{"compound": "HfRu/c-BN(110) metal-semiconductor junction", "method": "r2SCAN", "interface energy [J/m²]": 3.22}
{"compound": "Er₃Si₅/Cd₂SeTe(110) metal-semiconductor junction", "method": "r2SCAN", "interface energy [J/m²]": -0.32}
{"compound": "Ti3Pt on Ge(110)", "method": "r2SCAN", "interface energy [J/m²]": 0.22}
{"compound": "ditantalum silicide/silicon(001) metal-semiconductor junction, with interfacial As", "method": "r2SCAN", "interface energy [J/m²]": 1.40}